Y3NS2 (Immm) by r2SCAN → wavelength (dip in reflectance) 430 nm, reflectance (dip in reflectance) 9 %
Y2RuZn (P4/mmm) by r2SCAN → wavelength (dip in reflectance) 400 nm, reflectance (dip in reflectance) 44 %
Sc8C3O3N (R-3m) by r2SCAN → wavelength (dip in reflectance) 670 nm, reflectance (dip in reflectance) 26 %
KHg2F6 (C2/m) by r²SCAN+rVV10 → wavelength (dip in reflectance) 470 nm, reflectance (dip in reflectance) 7 %